Compound; System; Theory; Remark; Transition-state energy referenced to the reactants at infinite separation [eV]; ΔE‡ (from the adsorbed state) [eV]; ΔE_rxn (separated reactants → adsorbed products) [eV]
clean W(110); "reaction SiH3(NiPr2) → SiH2(NiPr2)* + H* (SiH3(NiPr2) = (diisopropylamino)silane) at a full inhibitor layer of (dimethylamino)trimethylsilane (bound by SiMe3(NMe2) → SiC5H14N* + ½ H2; 2.0 per nm²), less one molecule per cell,, 1.48 nm² of surface per supercell"; r2SCAN+rVV10; not checked against measurements; -3.60; 0.04; -4.00